Calculations on the reaction Rh(CH2CHCHCH2)(Cp)* → Rh(CH2CHCHCH)(Cp)* + H* on Rh(111) precovered with 5.7 NH per nm² (1.57 nm² cell) with r2SCAN+rVV10//rev-vdW-DF2 (remark: the same calculation in rev-vdW-DF2 missed its lab check on clean surfaces' barriers; the slab's lower magnetic state isn't used) yield an energy of the activated complex relative to the reactant in the gas phase of -0.63 eV.
With RPBE//rev-vdW-DF2, we obtain for the reaction MoH2(EtCp)2* → MoH(EtCp)2* + H* on Mo(110) precovered with 9.1 H per nm² (1.75 nm² cell) an energy of the activated complex relative to the reactant in the gas phase of -1.40 eV and a ΔEa,app (covered − clean), with gas-phase reference states of 0.56 eV.
With RPBE//rev-vdW-DF2, we obtain for the surface reaction CH3CH2I* → CH2CH2I* + H* on the (0001) face of ruthenium at an initial methylcyclopentadienyl (MeCp) coverage of 1.9 nm⁻² (1.59 nm² cell) (remark: any barrier to entering the layer is left out; the saddle is mainly another motion than the bond's breaking; further bonds break past the saddle; the top lies below the separated reactants or products) an energy of the activated complex relative to the reactant in the gas phase of 0.02 eV.
Calculations on O2_ad → 2 O_ad on Ir(211) with a preadsorbed O layer of 9.1 atoms nm⁻² (1.09 nm² cell) with rev-vdW-DF2 (remark: this method missed its lab check on clean surfaces' barriers; the layer has a lower arrangement that the search missed; the layer rearranges into a higher form than its reference, and a lower one may exist; the search may have missed a lower arrangement of the layer; any barrier to entering the layer is left out) yield an energy of the activated complex relative to the reactant in the gas phase of -0.86 eV.